Simulation summary

BaGaZn [Imm2] / r2SCAN / Ba 5p orbital occupancy per atom: 6.0 / mean energy of the filled barium 5p states measured from the Fermi level: -13.87 eV / Zn 3d orbital occupancy per atom: 10 / mean energy of the filled zinc 3d states measured from the Fermi level: -7.37 eV / Ga 4s orbital occupancy per atom: 1.6 / mean energy of the filled gallium 4s states measured from the Fermi level: -5.86 eV
Ni6PtRu [P4/mmm] / r2SCAN / net spin moment: 0.89 μ_B/atom
FePd2 [Immm] / r2SCAN / Vzz(Fe): -1.14 ×10²¹ V/m² / electric field gradient asymmetry η at the iron nucleus: 0.17 / Vzz(Pd): 3.81 ×10²¹ V/m² / electric field gradient asymmetry η at the palladium nucleus: 0.57 / absolute value of the nuclear quadrupole coupling constant of palladium: 60.8 MHz / highest Pd NQR frequency: 17.3 MHz
LiMnF4·H2O [Pnma] / r²SCAN+U / local magnetic moment on Mn: 3.29 μ_B
Ag2GeSiTe4 [Fmm2] / r²SCAN+rVV10 / Pugh's ratio B/G: 2.80 / longitudinal sound velocity vL: 3.22 km/s / vt: 1.58 km/s / average elastic wave velocity vm: 1.78 km/s / Debye temperature TD: 171 K / minimum lattice thermal conductivity κ_min: 0.37 W m⁻¹ K⁻¹
RbPO3 [Cmcm] / r2SCAN / electron mass parallel to the b-axis: 0.52 m_e / conduction-band effective mass along a: 0.55 m_e / effective electron mass in the c direction: 0.55 m_e
MgRuSb [Pnma] / r2SCAN / Im ε_inter at ħω = 0.5 eV: 32 / Im ε_inter at ħω = 0.75 eV: 17 / Im ε_inter at ħω = 1 eV: 18 / Im ε_inter at ħω = 1.25 eV: 24 / Im ε_inter at ħω = 1.5 eV: 23 / Im ε_inter at ħω = 2 eV: 15
Al5IrLaPt [Imm2] / r2SCAN / Im ε_inter at ħω = 3 eV: 12 / Im ε_inter at ħω = 5 eV: 8.4